DFT results

Ruddlesden-Popper barium orthostannate in I4/mmm | HSE | min[E_CB2(k) − E_CB1(k)] for k near the CBM (HSE06, up to 5 eV) 1.28 eV
In0.125Al0.5625Ga0.3125N/Ga0.875Al0.125N heterostructure grown on GaN(10−10) | HSE06 with spin–orbit coupling (remark: this method failed a lab check: barrier for holes) | valence band step from Ga0.875Al0.125N to In0.125Al0.5625Ga0.3125N -0.225 eV
film of β-In2S3(001) on tetragonal Cu2HgGeS4(001) | r²SCAN+rVV10 with HSE06 band edges | valence band step from Cu2HgGeS4 to In2S3 -0.959 eV | conduction band step from Cu2HgGeS4 to In2S3 -0.111 eV
C2/m NbAs2(20-1) on P21/c Ba3As14(001) | r²SCAN+rVV10 with HSE06 band edges (remark: this method failed a lab check: a barrier's change between two metals on one substrate) | electron Schottky barrier 0.657 eV | hole Schottky barrier 1.10 eV
TiN(001) on BeAl2O4(100) | r²SCAN+rVV10 with HSE06 band edges | electron Schottky barrier 4.52 eV
film of tetragonal AlInP2(100) [zincblende (110)] on cubic LaP(100) | r²SCAN+rVV10 | work of interfacial separation 0.784 J m⁻² | shortest nearest-neighbour distance across the interface 2.70 Å | dipole-induced potential shift at the interface 1.20 eV
Os3Sr on amorphous HfO2 | r²SCAN (remark: a learned potential made the glass) | Φm of the separated electrode 2.58 eV | work of separation W_sep without relaxation 2.17 J m⁻²
film of SiC(110) (F-43m) on rhombohedral Ba3W2O9(11-23) | r²SCAN+rVV10 | work of interfacial separation 1.58 J m⁻² | shortest nearest-neighbour distance across the interface 1.60 Å | dipole-induced potential shift at the interface 1.96 eV
Pm-3m ScPt(110) on F-43m SiC(100) | r²SCAN+rVV10 with HSE06 band edges (remark: this method failed a lab check: a barrier's change between two metals on one substrate) | electron Schottky barrier 0.469 eV | hole Schottky barrier 1.75 eV
P-4m2 InGaSb2(001) [zincblende (100)] on Ibam SiS2(010) | r²SCAN+rVV10 | work of interfacial separation 0.162 J m⁻² | shortest nearest-neighbour distance across the interface 3.36 Å | dipole-induced potential shift at the interface 0.209 eV
(001)-oriented CuZrGe2 surface in P4/nmm | r²SCAN | work function φ 4.88 eV
GaAs/AlAs heterostructure grown on GaAs0.5P0.5(110) | HSE06 with spin–orbit coupling | conduction band step from GaAs to AlAs -0.319 eV | valence band step from AlAs to GaAs 0.581 eV | calculated band gap of GaAs 1.43 eV | calculated band gap of AlAs 1.70 eV; vs measured: the interface of GaAs with AlAs: conduction band offset 0.29 eV (AlAs's edge is the higher, 300 K), valence band offset 0.55 eV (GaAs's edge is the higher, (110) face, AlAs grown on GaAs, XPS)
P-3m1 PtSe2(0001) on P63/m Nb3S4(10-10) | r²SCAN+rVV10 | work of interfacial separation 1.05 J m⁻² | shortest nearest-neighbour distance across the interface 2.58 Å | contact potential difference Φ(PtSe2) − Φ(Nb3S4) 1.40 eV
film of tetragonal SnF4(001) on cubic SiGe(110) | r²SCAN+rVV10 | work of interfacial separation 1.47 J m⁻² | shortest nearest-neighbour distance across the interface 1.62 Å | dipole-induced potential shift at the interface 2.39 eV
film of bcc Na(100) on hexagonal MoN(10-10) | r²SCAN+rVV10 | work of interfacial separation 1.11 J m⁻² | shortest nearest-neighbour distance across the interface 2.37 Å | contact potential difference Φ(Na) − Φ(MoN) -1.74 eV
Ge0.5Si0.5/Ge0.3125Si0.6875 heterostructure grown on Ge(110) | HSE06 with spin–orbit coupling | conduction band step from Ge0.5Si0.5 to Ge0.3125Si0.6875 -0.129 eV | valence band step from Ge0.3125Si0.6875 to Ge0.5Si0.5 0.0893 eV | calculated band gap of Ge0.5Si0.5 0.893 eV | calculated band gap of Ge0.3125Si0.6875 0.853 eV
cubic Ni3Ge(111) contact to SiO2(101) (I-42d) | r²SCAN+rVV10 with HSE06 band edges (remark: this method failed a lab check: a barrier's change between two metals on one substrate) | electron Schottky barrier 3.66 eV | hole Schottky barrier 4.16 eV
film of cubic NaCl(100) on tetragonal ZrO2(001) | r²SCAN+rVV10 with HSE06 band edges | valence band step from ZrO2 to NaCl 0.895 eV | conduction band step from ZrO2 to NaCl 1.89 eV
film of β-KBiS2(10-14) on cubic Ge(110) | r²SCAN+rVV10 | work of interfacial separation 0.666 J m⁻² | shortest nearest-neighbour distance across the interface 2.32 Å | dipole-induced potential shift at the interface -0.934 eV
In in contact with AlGaAs2(001) | r²SCAN | interface energy E_int 0.275 J m⁻²
film of orthorhombic SiSe2(110) on orthorhombic Sr3P4(110) | r²SCAN+rVV10 with HSE06 band edges | valence band step from Sr3P4 to SiSe2 -1.89 eV | conduction band step from Sr3P4 to SiSe2 -0.738 eV
InP0.9375Sb0.0625/Hg0.4375Cd0.5625S on InP0.9375Sb0.0625(110) | HSE06 with spin–orbit coupling | valence band step from Hg0.4375Cd0.5625S to InP0.9375Sb0.0625 0.640 eV | calculated band gap of InP0.9375Sb0.0625 1.11 eV | calculated band gap of Hg0.4375Cd0.5625S 1.23 eV
film of cubic KCl(100) on cubic ErNiSb(100) | r²SCAN+rVV10 with HSE06 band edges (remark: 4f levels left out) | valence band step from ErNiSb to KCl -5.78 eV | conduction band step from ErNiSb to KCl 0.414 eV
La in contact with BAs(110) | r²SCAN | interface energy E_int -2.73 J m⁻²